Simulation summary

When Al4Fe2Sc in I4/mmm is calculated with r2SCAN meta-GGA, the lattice constant a is 6.441 Å and the lattice constant c is 5.001 Å. When PtRhScZn in F-43m is calculated with r2SCAN meta-GGA, the lattice constant a is 6.250 Å, the density is 11.11 g/cm³, the mean distance to the nearest neighbour is 2.706 Å and the shortest distance between two atoms is 2.706 Å. We ran r2SCAN meta-GGA on the Cu_Mg defect in AlB2-type magnesium diboride (12.5% Cu) and found that its lattice constant a is 3.056 Å, its lattice constant c is 3.482 Å, its mean distance from the doped site to its 12 nearest neighbours is 2.468 Å and its change in volume per atom is -1.606 %. We ran r2SCAN meta-GGA on Ge2SiTi3Zr3 in P-62m and found that its lattice constant a is 7.054 Å, its lattice constant c is 3.750 Å, its density is 6.069 g/cm³, its mean distance to the nearest neighbour is 2.684 Å and its mean distance from Zr to its 11 nearest neighbours is 2.994 Å. When Hf substituting for V in wolframite-type InVO4 in P2/c (1 in 4) is calculated with HSE06 hybrid DFT, the lattice constant a is 4.790 Å, the lattice constant b is 5.766 Å, the lattice constant c is 5.004 Å, the mean distance from the doped site to its 6 nearest neighbours is 2.079 Å and the change in volume per atom is 5.533 %. When the As_Se defect (2-fold site) in Ag2Se4Te in Pbam (1 in 16) is calculated with r2SCAN meta-GGA (remark: doubtful: the cells may differ in a second way, such as a distortion that only some of them made, so their differences needn't come from the stated change), the lattice constant a is 6.118 Å, the lattice constant b is 14.63 Å, the lattice constant c is 3.939 Å and the change in volume per atom is 0.414 %. We ran HSE06 hybrid DFT on O2PdRb2 in Cmc21 and found that its lattice constant a is 3.182 Å, its lattice constant b is 11.44 Å and its lattice constant c is 10.13 Å. When CuSbSTe in C2/m is calculated with rev-vdW-DF2, the lattice constant a is 7.135 Å, the lattice constant b is 4.132 Å, the lattice constant c is 13.51 Å, the density is 5.845 g/cm³, the mean distance to the nearest neighbour is 2.639 Å and the mean distance from S to its 3 nearest neighbours is 2.686 Å. We ran r2SCAN meta-GGA on C5HfZr5 in P-1 and found that its lattice constant a is 4.697 Å, its lattice constant b is 5.749 Å and its lattice constant c is 6.662 Å. When Mg2O8Sb2Sr in P-3 is calculated with HSE06 hybrid DFT, the lattice constant a is 5.683 Å, the lattice constant c is 8.067 Å, the density is 3.737 g/cm³, the mean distance to the nearest neighbour is 1.923 Å and the mean distance from Mg to its 4 nearest neighbours is 1.945 Å. We ran r2SCAN+D3(BJ) on vanadium diselenide in P63/mmc and found that its lattice constant a is 3.364 Å and its lattice constant c is 24.86 Å. When the Sb_Mg defect in magnesium tantalate in P42/mnm (1 in 4) is calculated with r2SCAN meta-GGA, the lattice constant a is 4.769 Å, the lattice constant c is 9.327 Å, the mean distance from the doped site to its 6 nearest neighbours is 2.216 Å and the change in volume per atom is 3.408 %.